Computed values

(010) orthorhombic Fe₄LuSi₂ surface (#58) by r²SCAN -> surface energy 2.18 J m⁻²
monoclinic NbKSe₂ (#11) by r2SCAN+rVV10 -> formation energy from the elements -1.16 eV atom⁻¹
monoclinic MoCa₃O₅ (#14) by r²SCAN -> theoretical band gap Eg 0.49 eV
PmUSn3 (P-1) by r²SCAN -> V/N 27.3 Å³/atom
trigonal CuCaLiS₂ (#156) by HSE06 -> theoretical band gap Eg 3.05 eV
monoclinic AgCaSe₂ (#8) by r²SCAN -> theoretical band gap Eg 0.00 eV
triclinic MoIn₂O₃ (#2) by r²SCAN -> ρ_calc 6.01 g/cm³, formation energy ΔEcp relative to the most competing phases 100 meV/atom, cohesive energy (E_coh) 4.63 eV atom⁻¹, electronic density of states at the Fermi level N(EF) 0.17 per eV per atom
monoclinic ZnCu₂SiSeS₃ (#8) by derived from AFQMC on cohesion (with the RPA's size correction) -> correlation energy contribution to cohesion 1.71 eV atom⁻¹
tetragonal FeBa₂N₂ (#139) by r²SCAN -> formation energy from the elements -0.52 eV atom⁻¹
triclinic BiIr₅ (#2) by r²SCAN -> V/N 18.3 Å³/atom
(101) tetragonal BaSb₂Te₄ surface (#122) by r²SCAN (remark: may be polar) -> surface energy 0.21 J m⁻²
hexagonal LiNO₃ (#182) by GW (G0W0@r2SCAN) -> theoretical band gap Eg 6.43 eV